DFT results

trigonal Ga2AlAs2Sb in P3m1, No. 156, Sn at the Al position, 1 in 4; LDA; calculated gap between filled and empty levels: 0.000 eV
monoclinic GeSi2O6 in C2, No. 5, N at the O position (site 1 of 3), 16.7% N; HSE06@PBE; calculated gap between filled and empty levels: 2.655 eV; net spin moment of the cell: 1 μB; largest spin moment on one atom: 0.299 μB
trigonal TlGaSSe in P3m1, No. 156; LDA; calculated gap between filled and empty levels: 0.031 eV
pilsenite (Bi4Te3), P at the Te position (6-fold site), 16.7% P; PBE+D4; calculated gap between filled and empty levels: 0.000 eV
rhombohedral ordered GaAs0.75Sb0.25 in R3m, No. 160; PBE+rVV10L; calculated gap between filled and empty levels: 0.000 eV
rhombohedral ordered In0.75Al0.25P0.75Sb0.25 in R3m, No. 160, neutral vacant Al site, 32-atom cell; GGA-PBEsol (remark: doubtful: the moment doesn't fit the electron count, so bands are partly filled on this k-mesh); calculated gap between filled and empty levels: 0.000 eV
cubic GeC7 in P-43m, No. 215, neutral vacant C site (next to 4 C), 32-atom cell; RPBE; calculated gap between filled and empty levels: 0.626 eV
Bi3TeSe2 in P3m1, neutral Bi vacancy (site 6 of 6), 36-atom cell; rev-vdW-DF2 (remark: doubtful: the moment doesn't fit the electron count, so bands are partly filled on this k-mesh); calculated gap between filled and empty levels: 0.000 eV
orthorhombic HfPtSi in Pnma, No. 62, Co at the Pt position, 1 in 8; BLYP; calculated gap between filled and empty levels: 0.000 eV
tetragonal ZrSiTe in P4/nmm, No. 129, neutral antisite Si on the Te sublattice, 24-atom cell; GGA-PBEsol; calculated gap between filled and empty levels: 0.000 eV
rhombohedral ordered RuGe0.75Si0.25 in R3, No. 146, neutral antisite Ru on the Si sublattice, 32-atom cell; r²SCAN; calculated gap between filled and empty levels: 0.000 eV
Y2Sc3N5 in Immm, C substituting for N (site 1 of 3), 10% C; revPBE; calculated gap between filled and empty levels: 0.000 eV